Calculated properties

1. wurtzite gallium mononitride (P6_3mc), Cd dopant on a Ga site adjacent to a Li interstitial defect, charge +1, spin 1/2, about Cs symmetry, nucleus: Ga with 4 N at 1.94 Å, 1.94 Å from the atom with the most spin, mean of 2 alike: PBEsol on HSE06 geometries CQ(⁶⁹Ga) 6.60 MHz, integrated spin magnetization in the atom's Voronoi volume 0.000 electrons
2. β-gallia, As dopant on a Ga site, charge +1, spin 1/2, on the Ga site with 4 O at a mean 1.84 Å, about Cs symmetry, nucleus: Ga with 6 O at 1.91 to 2.10 Å, 3.52 Å from the atom with the most spin, mean of 2 alike: r²SCAN on HSE06 geometries (remark: this charge is never the stable one) CQ(⁶⁹Ga) 11.9 MHz, integrated spin magnetization in the atom's Voronoi volume 0.004 electrons